Computed values

We ran r2SCAN+rVV10 on CaMgSnAs₂ (#36) and found that its effective mass of electrons is 0.27 m₀. We ran r2SCAN+U+rVV10 on NaMnBr₄ (#15) and found that its effective mass of electrons is 3.30 m₀.